First-principles data

In-Zn-O in the amorphous phase (In:Zn at. ratio 1:5), O atom (bonded to 1 In and 3 Zn; 3.49 Å from the defect) at an O vacancy holding one H (charge +1; as H on metal; the missing O was bonded to 2 In and 2 Zn; nearest metals Zn at 2.0 Å, In at 2.2 Å, Zn at 2.3 Å, In at 2.4 Å and In at 2.8 Å)
functional: r2SCAN
remark: not checked against measurements; a learned potential made the glass; without the cell's charged background, about 0.2 eV higher per unit of positive charge; with the core hole its sign may differ
initial-state oxygen 1s core-electron binding energy minus its mean value in the film without defects: 0.02 eV
O 1s binding energy shift without final-state effects, relative to the same atom in the absence of the defect: 0.02 eV

Ga-Zn-O in the amorphous phase (Ga:Zn at. ratio 2:1), O atom (bonded to 2 Ga and 1 Zn; to 3 Ga without the defect; 3.64 Å from the defect) at an O vacancy with one H 4.1 Å away (charge -1; as H on metal; the missing O was bonded to 2 Ga and 1 Zn; the metals nearest to the vacant site are Zn at 1.3 Å, Ga at 1.4 Å, Ga at 2.5 Å, Ga at 3.3 Å and Ga at 3.7 Å)
functional: r2SCAN
remark: not checked against measurements; a learned potential made the glass; metals trap two of the electrons; includes a lasting rearrangement of the glass; without the cell's charged background, about 0.2 eV higher per unit of positive charge; with the core hole its sign may differ
initial-state oxygen 1s core-electron binding energy minus its mean value in the film without defects: -0.31 eV
O 1s binding energy shift without final-state effects, relative to the same atom in the absence of the defect: -0.35 eV

amorphous phase of In-Ga-Zn-O with 3:1:2 cation stoichiometry, O atom (bonded to 1 In, 1 Ga and 1 Zn; 2.18 Å from the defect) at interstitial H (charge +1; as a hydroxyl; nearest metals Zn at 2.3 Å, Zn at 2.5 Å, Zn at 2.8 Å, Ga at 3.1 Å and Zn at 3.1 Å)
functional: r2SCAN
remark: not checked against measurements; a learned potential made the glass; without the cell's charged background, about 0.2 eV higher per unit of positive charge; with the core hole its sign may differ
initial-state oxygen 1s core-electron binding energy minus its mean value in the film without defects: -0.28 eV
O 1s binding energy shift without final-state effects, relative to the same atom in the absence of the defect: 0.21 eV

Ga-Zn-O in the amorphous phase (Ga:Zn at. ratio 5:1), O atom (bonded to 2 Ga and 2 Zn; 3.08 Å from the defect) at an O vacancy (charge 0; the missing O was bonded to 3 Ga; nearest metals Ga at 1.2 Å, Ga at 1.7 Å, Ga at 2.6 Å, Ga at 3.1 Å and Ga at 3.1 Å)
functional: r2SCAN
remark: not checked against measurements; a learned potential made the glass; includes a lasting rearrangement of the glass; with the core hole its sign may differ
initial-state oxygen 1s core-electron binding energy minus its mean value in the film without defects: -0.18 eV
O 1s binding energy shift without final-state effects, relative to the same atom in the absence of the defect: -0.53 eV

In-Ga-O in the amorphous phase (In:Ga at. ratio 1:5), O atom (bonded to 1 In and 2 Ga; 3.04 Å from the defect) (the higher in shift of 2 such) at an O vacancy holding one H (charge -1; as H on metal; the missing O was bonded to 1 In and 2 Ga; nearest metals Ga at 1.4 Å, Ga at 1.6 Å, In at 2.4 Å, Ga at 2.8 Å and Ga at 3.4 Å)
functional: r2SCAN
remark: not checked against measurements; a learned potential made the glass; metals trap two of the electrons, and in HSE06 such forms are almost never as stable as charge +1; without the cell's charged background, about 0.2 eV higher per unit of positive charge; with the core hole its sign may differ
initial-state oxygen 1s core-electron binding energy minus its mean value in the film without defects: 0.49 eV
O 1s binding energy shift without final-state effects, relative to the same atom in the absence of the defect: 0.13 eV

amorphous phase of In-Ga-Zn-O with 1:2:1 cation stoichiometry, O atom (bonded to 3 In and 1 Ga; 3.75 Å from the defect) at an O vacancy (charge +2; the missing O was bonded to 1 In, 2 Ga and 1 Zn; nearest metals In at 2.2 Å, Ga at 2.3 Å, Ga at 2.3 Å, Zn at 2.4 Å and Ga at 3.2 Å)
functional: r2SCAN
remark: not checked against measurements; a learned potential made the glass; includes a lasting rearrangement of the glass; without the cell's charged background, about 0.2 eV higher per unit of positive charge; with the core hole its sign may differ
initial-state oxygen 1s core-electron binding energy minus its mean value in the film without defects: 0.24 eV
O 1s binding energy shift without final-state effects, relative to the same atom in the absence of the defect: 0.27 eV

amorphous phase of In-Ga-Zn-O with 4:1:1 cation stoichiometry, O atom (bonded to 4 In; to 3 In without the defect; 3.37 Å from the defect) at interstitial H (charge -1; as a hydroxyl; nearest metals In at 2.5 Å, In at 2.7 Å, In at 2.8 Å, In at 3.2 Å and In at 3.3 Å)
functional: r2SCAN
remark: not checked against measurements; a learned potential made the glass; metals trap two of the electrons, and in HSE06 such forms are almost never as stable as charge +1; includes a lasting rearrangement of the glass; without the cell's charged background, about 0.2 eV higher per unit of positive charge; with the core hole its sign may differ
initial-state oxygen 1s core-electron binding energy minus its mean value in the film without defects: 0.04 eV
O 1s binding energy shift without final-state effects, relative to the same atom in the absence of the defect: -0.05 eV

amorphous phase of In-Ga-Zn-O with 1:3:6 cation stoichiometry, O atom (bonded to 1 In, 1 Ga and 1 Zn; 3.78 Å from the defect) at an O vacancy holding two H (charge 0; as two H on metals; the missing O was bonded to 3 In and 1 Zn; nearest metals Zn at 2.3 Å, In at 2.3 Å, In at 2.4 Å, In at 2.5 Å and In at 3.0 Å)
functional: r2SCAN
remark: not checked against measurements; a learned potential made the glass; with the core hole its sign may differ
initial-state oxygen 1s core-electron binding energy minus its mean value in the film without defects: 0.28 eV
O 1s binding energy shift without final-state effects, relative to the same atom in the absence of the defect: 0.03 eV

a-Ga2O3, O atom (bonded to 3 Ga; 2.72 Å from the defect) at an O vacancy with one H 2.5 Å away (charge -1; as H on metal; the missing O was bonded to 3 Ga; the metals nearest to the vacant site are Ga at 1.1 Å, Ga at 1.6 Å, Ga at 2.5 Å, Ga at 3.1 Å and Ga at 3.4 Å)
functional: r2SCAN
remark: not checked against measurements; a learned potential made the glass; metals trap two of the electrons; without the cell's charged background, about 0.2 eV higher per unit of positive charge; with the core hole its sign may differ
initial-state oxygen 1s core-electron binding energy minus its mean value in the film without defects: 0.45 eV
O 1s binding energy shift without final-state effects, relative to the same atom in the absence of the defect: 0.25 eV

amorphous phase of In-Ga-Zn-O with 2:3:1 cation stoichiometry, O atom (bonded to 2 Ga and 1 Zn; 2.88 Å from the defect) at an O vacancy holding two H (charge 0; as two H on metals; the missing O was bonded to 1 In and 2 Ga; nearest metals In at 1.9 Å, Ga at 2.0 Å, Ga at 2.5 Å, Ga at 3.2 Å and Ga at 3.6 Å)
functional: r2SCAN
remark: not checked against measurements; a learned potential made the glass; includes a lasting rearrangement of the glass; with the core hole its sign may differ
initial-state oxygen 1s core-electron binding energy minus its mean value in the film without defects: 0.46 eV
O 1s binding energy shift without final-state effects, relative to the same atom in the absence of the defect: 0.16 eV

amorphous phase of In-Ga-Zn-O with 3:2:1 cation stoichiometry, O atom (bonded to 2 In and 2 Zn; 3.68 Å from the defect) at an O vacancy (charge +2; the missing O was bonded to 2 In, 1 Ga and 1 Zn; nearest metals Ga at 2.0 Å, In at 2.1 Å, Zn at 2.2 Å, In at 2.2 Å and In at 3.4 Å)
functional: r2SCAN
remark: not checked against measurements; a learned potential made the glass; without the cell's charged background, about 0.2 eV higher per unit of positive charge; with the core hole its sign may differ
initial-state oxygen 1s core-electron binding energy minus its mean value in the film without defects: 0.28 eV
O 1s binding energy shift without final-state effects, relative to the same atom in the absence of the defect: 0.23 eV

In-Zn-O in the amorphous phase (In:Zn at. ratio 1:2), O atom (bonded to 1 In and 3 Zn; 3.68 Å from the defect) at interstitial H (charge -1; as a hydroxyl; nearest metals Zn at 2.2 Å, Zn at 2.4 Å, Zn at 2.5 Å, In at 2.7 Å and In at 2.7 Å)
functional: r2SCAN
remark: not checked against measurements; a learned potential made the glass; metals trap two of the electrons, and in HSE06 such forms are almost never as stable as charge +1; includes a lasting rearrangement of the glass; without the cell's charged background, about 0.2 eV higher per unit of positive charge; with the core hole its sign may differ
initial-state oxygen 1s core-electron binding energy minus its mean value in the film without defects: 0.16 eV
O 1s binding energy shift without final-state effects, relative to the same atom in the absence of the defect: 0.09 eV

In-Zn-O in the amorphous phase (In:Zn at. ratio 5:1), O atom (bonded to 4 In; to 3 In without the defect; 3.23 Å from the defect) at interstitial H (charge -1; as a hydroxyl; nearest metals In at 2.6 Å, In at 3.0 Å, In at 3.0 Å, In at 3.3 Å and In at 3.3 Å)
functional: r2SCAN
remark: not checked against measurements; a learned potential made the glass; the structure isn't a minimum in HSE06; it may ionize in a larger cell; metals trap two of the electrons, and in HSE06 such forms are almost never as stable as charge +1; includes a lasting rearrangement of the glass; without the cell's charged background, about 0.2 eV higher per unit of positive charge; with the core hole its sign may differ
initial-state oxygen 1s core-electron binding energy minus its mean value in the film without defects: 0.17 eV
O 1s binding energy shift without final-state effects, relative to the same atom in the absence of the defect: 0.34 eV

In-Zn-O in the amorphous phase (In:Zn at. ratio 2:1), O atom (bonded to 4 In and 1 Zn; 3.48 Å from the defect) at interstitial H (charge +1; as a hydroxyl; nearest metals In at 2.6 Å, In at 2.6 Å, In at 2.6 Å, In at 2.7 Å and Zn at 2.8 Å)
functional: r2SCAN
remark: not checked against measurements; a learned potential made the glass; includes a lasting rearrangement of the glass; without the cell's charged background, about 0.2 eV higher per unit of positive charge; with the core hole its sign may differ
initial-state oxygen 1s core-electron binding energy minus its mean value in the film without defects: 0.22 eV
O 1s binding energy shift without final-state effects, relative to the same atom in the absence of the defect: 0.15 eV

low-density a-InGaZnO4 (ρ = 4.75 g/cm³), O atom (bonded to 1 In and 2 Ga; 3.39 Å from the defect) at an O vacancy (charge +2; the missing O was bonded to 3 In and 1 Ga; nearest metals In at 2.0 Å, In at 2.2 Å, Ga at 2.4 Å, In at 2.8 Å and Zn at 3.6 Å)
functional: r2SCAN
remark: not checked against measurements; a learned potential made the glass; includes a lasting rearrangement of the glass; without the cell's charged background, about 0.2 eV higher per unit of positive charge; with the core hole its sign may differ
initial-state oxygen 1s core-electron binding energy minus its mean value in the film without defects: -0.08 eV
O 1s binding energy shift without final-state effects, relative to the same atom in the absence of the defect: 0.05 eV

a-In2O3, O atom (bonded to 3 In; 3.09 Å from the defect) at an O vacancy with one H 2.8 Å away (charge -1; as H on metal; the missing O was bonded to 4 In; the metals nearest to the vacant site are In at 1.8 Å, In at 2.1 Å, In at 2.1 Å, In at 2.6 Å and In at 3.7 Å)
functional: r2SCAN
remark: not checked against measurements; a learned potential made the glass; it may ionize in a larger cell; metals trap two of the electrons, and in HSE06 such forms are almost never as stable as charge +1; without the cell's charged background, about 0.2 eV higher per unit of positive charge; with the core hole its sign may differ
initial-state oxygen 1s core-electron binding energy minus its mean value in the film without defects: -0.23 eV
O 1s binding energy shift without final-state effects, relative to the same atom in the absence of the defect: 0.01 eV